Q: What does r²SCAN+rVV10 give for Na3 S2 Se2 V1 in No. 42?
A: The electron effective mass is 1.03 electron masses.

Q: What does DFT (r2SCAN) give for C4 Hf1 Si1 Ti2 in No. 156?
A: The electron effective mass is 0.67 electron masses.